Computed values

formula	symmetry	system	functional	calculated smallest direct gap [eV]	experiment
zincblende GaN	#216	+1.6% uniaxial strain along [001]	GW (G0W0@PBE)	2.339	unstrained GaN (cubic, F-43m): band gap 3.3 eV
AlBNP	#156	-	GW (G0W0@PBE)	2.339	-